{"compound": "Nb4C2BiAs", "space_group": "P-6m2", "method": "r2SCAN", "V_zz(As) [×10²¹ V/m²]": -3.95, "η of the EFG at As": 0.00, "As quadrupolar coupling magnitude [MHz]": 29.7, "frequency of the uppermost As NQR line [MHz]": 14.8}